{"formula": "tetragonal BaO2", "sg": "I4/mmm", "xc": "PBE0", "theoretical band gap E_g [eV]": 4.48}
{"formula": "Y-Cu-Zn compound Y₆Cu₁₆Zn₇", "sg": "Fm-3m, #225", "xc": "r²SCAN", "theoretical band gap E_g [eV]": 0.00}
{"formula": "Sc₄O₆H₂S", "sg": "R-3m, #166", "xc": "GW (G₀W₀@r²SCAN)", "theoretical band gap E_g [eV]": 4.18}
{"formula": "calcium palladium tin oxide (Ca₂₄PdSn₃O₃₂)", "sg": "Amm2, #38", "xc": "r²SCANh", "theoretical band gap E_g [eV]": 2.14}
{"formula": "calcium aluminum nitride (Ca₃AlN₃)", "sg": "P2₁/c, #14", "xc": "HSE06", "theoretical band gap E_g [eV]": 3.70}
{"formula": "magnesium zinc rhenium telluride (Mg₁₂Zn₃ReTe₁₆)", "sg": "I-43m, #217", "xc": "HSE06", "theoretical band gap E_g [eV]": 2.13}
{"formula": "lead titanium molybdenum oxide (Pb₈Ti₁₅MoO₄₀)", "sg": "Cm, #8", "xc": "r²SCANh", "theoretical band gap E_g [eV]": 1.33}
{"formula": "Ta2CS2", "sg": "P3m1", "xc": "HSE06", "theoretical band gap E_g [eV]": 0.00}
{"formula": "potassium gold selenide (K₄Au₂Se)", "sg": "I4/mmm, #139", "xc": "r²SCAN+rVV10", "theoretical band gap E_g [eV]": 1.44}
{"formula": "Ba₆Ga₁₀Al₂O₂₅", "sg": "C2, #5", "xc": "evGW0", "theoretical band gap E_g [eV]": 6.24}
{"formula": "TiSn7O16", "sg": "Immm", "xc": "HSE06", "theoretical band gap E_g [eV]": 3.39}
{"formula": "GaCuSrBaO₃Se", "sg": "P4/nmm, #129", "xc": "r²SCAN+rVV10", "theoretical band gap E_g [eV]": 0.62}
{"formula": "BeB₆C", "sg": "C2/m, #12", "xc": "HSE06", "theoretical band gap E_g [eV]": 1.36}
{"formula": "Ag16Cd8SnGe8S31", "sg": "P1", "xc": "r²SCANh", "theoretical band gap E_g [eV]": 0.94}
{"formula": "FeCoLa₂Sr₂O₈", "sg": "Amm2, #38", "xc": "HSE06", "theoretical band gap E_g [eV]": 3.81}
{"formula": "scandium chromium oxide (Sc₇CrO₁₂)", "sg": "C2/c, #15", "xc": "HSE06", "theoretical band gap E_g [eV]": 4.58}
{"formula": "CdSc2S4", "sg": "Fd-3m", "xc": "r²SCAN", "theoretical band gap E_g [eV]": 1.36, "observed": "band gap 2.3 eV (spinel)"}
{"formula": "gold titanium oxide (AuTi₁₅O₃₂)", "sg": "C2/m, #12", "xc": "r²SCANh", "theoretical band gap E_g [eV]": 1.41}
{"formula": "barium yttrium copper telluride (BaYCuTe₃)", "sg": "Cmcm, #63", "xc": "HSE06", "theoretical band gap E_g [eV]": 1.22}
{"formula": "hafnium niobium selenide (HfNb₃Se₂)", "sg": "Cm, #8", "xc": "r²SCAN+rVV10", "theoretical band gap E_g [eV]": 0.00}
{"formula": "magnesium tin oxide (MgSn₂O₃)", "sg": "Pnma, #62", "xc": "r²SCAN", "theoretical band gap E_g [eV]": 1.29}
{"formula": "molybdenum oxide (MoO₃)", "sg": "R-3, #148", "xc": "r²SCAN+U", "theoretical band gap E_g [eV]": 2.48, "observed": "MoO3 (α): band gap 3.0 eV (approximate, reported values vary from 2.7 to 3.2 eV)"}
{"formula": "Ir₆Cs₃Ge₅Si", "sg": "Imm2, #44", "xc": "r²SCAN", "theoretical band gap E_g [eV]": 0.00}
{"formula": "VTi₃C₃N", "sg": "Pm-3m, #221", "xc": "r²SCAN", "theoretical band gap E_g [eV]": 0.00}
{"formula": "Cu₂NS₄", "sg": "C2/m, #12", "xc": "r²SCAN+rVV10", "theoretical band gap E_g [eV]": 0.00}
{"formula": "neptunium telluride (Np₂Te₃)", "sg": "Pnma, #62", "xc": "HSE06", "theoretical band gap E_g [eV]": 0.00}
{"formula": "zinc hafnium oxide (ZnHfO₃)", "sg": "R-3, #148", "xc": "HSE06+D3", "theoretical band gap E_g [eV]": 5.85}
{"formula": "thallium barium bismuth chloride (TlBa₆Bi₅Cl₃₀)", "sg": "P-1, #2", "xc": "HSEsol", "theoretical band gap E_g [eV]": 3.20}
{"formula": "magnesium tungsten oxide (Mg₃WO₆)", "sg": "Pc, #7", "xc": "r²SCANh", "theoretical band gap E_g [eV]": 4.52}
{"formula": "LiP₃H₂", "sg": "Cc, #9", "xc": "HSEsol", "theoretical band gap E_g [eV]": 2.65}
{"formula": "MnWSb₇B₇F₆₄", "sg": "Cmm2, #35", "xc": "HSE06", "theoretical band gap E_g [eV]": 1.78}
{"formula": "Ga₃SbS₆", "sg": "R3, #146", "xc": "HSE06", "theoretical band gap E_g [eV]": 2.43}